an extra Zn atom in organosilicate glass (SiCOH) with CH2 as a quarter of its bridges (q = 0 e, averaged over the simulation cells) was studied in DD-PBE0 on r2SCAN geometries (remark: not checked against measurements; the glass is a bond-switching model), where its activation barrier for moving 10 Å from the ground-state site equals 3.14 eV.
an Rb-atom interstitial in amorphous SiCN:H film material with hydrogen concentration of 39 at.% (q = +1 e, averaged over the simulation cells) was studied in r2SCAN meta-GGA (remark: not checked against measurements; the glass is a bond-switching model), where its activation barrier for moving 10 Å from the ground-state site equals 0.83 eV.
an extra Ni atom in amorphous Al2O3 (charge 0, mean over cells) was studied in r2SCAN meta-GGA (remark: not checked against measurements; a learned potential made the glass), where its activation barrier for moving 10 Å from the ground-state site equals 2.07 eV.
Within HSE06 on r2SCAN geometries, an extra lanthanum atom in amorphous SiOₓ where x = 1.5 (q = +1 e, averaged over the simulation cells) (remark: not checked against measurements; the glass is a bond-switching model; may be too low, as a lower state was found) is found to have an activation barrier for moving 10 Å from the ground-state site of 2.02 eV.
interstitial In in amorphous SiBCN containing 8% H (q = +1 e, averaged over the simulation cells) was studied in r2SCAN+rVV10 on r2SCAN geometries (remark: not checked against measurements; the glass is a bond-switching model; the guest binds to a flaw of the glass in some cells), where its activation barrier for moving 10 Å from the ground-state site equals 1.80 eV.
Within r2SCAN+rVV10 on r2SCAN geometries, interstitial Cu in amorphous GeSe (q = +1 e, averaged over the simulation cells) (remark: not checked against measurements; a learned potential made the glass) is found to have an activation barrier for moving 10 Å from the ground-state site of 0.75 eV.
Within PBEsol on r2SCAN geometries, interstitial Cd in amorphous InGaZnO4 (q = +2 e, averaged over the simulation cells) (remark: not checked against measurements; a learned potential made the glass; a lower path may be missing) is found to have an activation barrier for moving 10 Å from the ground-state site of 2.68 eV.
Within r2SCAN meta-GGA, an extra Ru atom in fluorosilicate glass (SiOF) with 7% F (charge +1, mean over cells) (remark: not checked against measurements; the glass is a bond-switching model) is found to have an activation barrier for moving 10 Å from the ground-state site of 0.51 eV.
Within HSE06 on r2SCAN geometries, interstitial Na in amorphous SiO2 (q = +1 e, averaged over the simulation cells) (remark: the same calculation in r2SCAN missed its lab check; a learned potential made the glass) is found to have an activation barrier for moving 10 Å from the ground-state site of 0.43 eV.
Within HSE06 on r2SCAN geometries, an added Ru atom in a-Si:H (H content 10 at.%) (q = +1 e, averaged over the simulation cells) (remark: not checked against measurements; a learned potential made the glass; a saddle is unconfirmed; a lower path may be missing; an electronic state is unsure; charge or spin leaves the guest in some cells) is found to have an activation barrier for moving 10 Å from the ground-state site of 2.16 eV.
interstitial Mg in amorphous SiBCN containing 8% H (q = 0 e, averaged over the simulation cells) was studied in HSE06 on r2SCAN geometries (remark: not checked against measurements; the glass is a bond-switching model; the guest binds to a flaw of the glass in some cells), where its activation barrier for moving 10 Å from the ground-state site equals 3.16 eV.
an extra Mo atom in phosphosilicate glass with one P to eight Si (charge +1, mean over cells) was studied in r2SCAN+rVV10 on r2SCAN geometries (remark: not checked against measurements; the glass is a bond-switching model; an electronic state is unsure; a lower path may be missing), where its activation barrier for moving 10 Å from the ground-state site equals 2.19 eV.